Q: What does RPBE ΔSCF on r²SCAN+rVV10 geometries give for a surface W atom (bonded to 10 W, and to 3 C of the adsorbate; 0.1 Å above the adsorbate-free surface's top heavy atom) beside intact adsorbed benzaldehyde on pristine tungsten (110) substrate (coverage 0.88 × 10¹⁴ cm⁻²) (remark: its lab check passed, but had no case like this)?
A: The core-level W 4f7/2 binding energy (from the Fermi level, calibrated to one measured line) is 31.26 eV and the core-level W 4f7/2 binding-energy shift (relative to the substrate's own line) is -0.13 eV.